| formula | space group | theory | theoretical band gap including spin-orbit coupling [eV] |
|---|---|---|---|
| Sc₄Pt₂CuZn | #166 | r2SCAN | 0.00 |